DFT results

crystal & symmetry & theory & refractive index at 589 nm (along b) & refractive index at 589 nm (along c) & refractive index at 589 nm (along a) \\
\hline
ReO3F & P2/c & r2SCAN+rVV10 shifted to the HSE06 gap & 2.12 & 2.12 & 2.18 \\